Calculated properties

compound, theory, remark, enthalpy change of the reaction at 298 K [kJ/mol]
gas-phase abstraction reaction of F atoms with SiH(CH3)3 to give Si(CH3)3 and HF, PW6B95-D3(BJ)//ωB97X-D3(BJ), -, -169.6
gas-phase addition reaction of WOF4 with HF giving W(OH)F5, CCSD(T)//ωB97X-D3(BJ), not checked against measurements, -14.9
gas-phase oxidative addition of CH3OH to IrH(PF3)3 to form IrH2(CH3O)(PF3)3, r²SCAN-D4//ωB97X-D3(BJ), "the same calculation in ωB97M-V missed its lab check on transition metals' reaction enthalpies; a species has a lower, rearranged form; strong spin-orbit coupling is left out; a species is a high-lying triplet, not what would really form", 209.0
homogeneous gas-phase protolytic reaction between SiCl(CH3)3 and CH3CH2OH producing SiCl(CH3)2(OCH2CH3) and CH4, PW6B95-D3(BJ)//ωB97X-D3(BJ), -, -113.9